Calculated properties

Al5PAs3Sb [R3m], Sn substituting for As (site 1 of 3), 1 in 12 / DFT (LDA) (remark: doubtful) / total magnetization of the cell 0.096 Bohr magnetons / maximum spin magnetic moment on a single atom 0.030 Bohr magnetons
Bi2Sb2SeTe5 [Cm], neutral Bi vacancy (site 2 of 2), 30-atom cell / PBE+D3(BJ) / mean radial displacement of the defect's first coordination shell (positive outward) -0.136 Å / maximum host-atom displacement 0.303 Å
chromium(III) oxychloride (CrOCl), 2D slab / DFT (PBEsol) / maximum spin magnetic moment on a single atom 2.376 Bohr magnetons
selenium (Se) [C2] / PBE+D3(BJ) / bulk modulus B_0 27 GPa [experiment: Se (P3121): bulk modulus = 8.3 GPa (298 K)]
Sc2Zn2InGaO8 [Cm], neutral Sc vacancy (site 2 of 2), 28-atom cell / PW91 / total magnetization of the cell 3 Bohr magnetons / maximum spin magnetic moment on a single atom 0.393 Bohr magnetons
LaCuOSe [P4/nmm], (100) surface, 8.0 Å film / RPBE (remark: doubtful: it includes the strain energy of another functional's geometry) / surface energy γ 0.69 J/m²
Hg2SnSe4 [C2] / DFT (PBE) / unit-cell parameter a 8.386 Å / lattice parameter b 11.97 Å / cell length c 5.929 Å / theoretical density 6.589 g cm⁻³ / mean nearest-neighbour distance 2.628 Å / average bond length from Sn to its 4 closest atoms 2.591 Å [experiment: Hg2SnSe4 (thiogallate (defect chalcopyrite), I-4): density = 7.03 g/cm³]
CsOs2O6 [I41/amd], H substituting for O, 1 in 24 / DFT (PBEsol) / D(E) averaged from about 0.4 eV below to about 0.4 eV above E_F 0.542 states/eV per atom
ZrPt2Se6 [P-3m1], P_Se center (site 2 of 3), 1-in-24 replacement / r2SCAN+D3(BJ) / substitution energy E_sub 0.76 eV
ordered MgSn0.5Si0.5N2 [I-4], (100) slab, 4.7-Å-thick slab / DFT (PBE) / conduction band minimum below the vacuum level 3.68 eV
Li7Ag2N3 [R-3m] / revPBE+D3 / calculated E_gap 0.73 eV
LaYSc2O6 [Cm], (010) slab, 6.9-Å-thick slab / DFT (PBEsol) / conduction band minimum below the vacuum level 1.74 eV
HfTiC [Cmmm] / DFT (r2SCAN) / average volume per atom 14.7 Å^3/atom
GaAl6P7 [Cm], neutral P vacancy (site 6 of 7), 42-atom cell, from the pure elements / DFT (PBEsol) / defect formation enthalpy ΔH_f 4.00 eV
CoFe [R-3m], (11-20) slab, 6.3-Å-thick slab / DFT (PBE) / surface energy γ 2.34 J/m²
AgAl5 [C2/m] / DFT (r2SCAN) / average volume per atom 16.2 Å^3/atom